When Ni2PBr in P-6m2 is calculated with rev-vdW-DF2, the density of states within about 0.4 eV of the Fermi level is 0.899 states/eV per atom, the spin polarisation near the Fermi level is -36.06 % and the largest spin moment on one atom is 0.825 μB.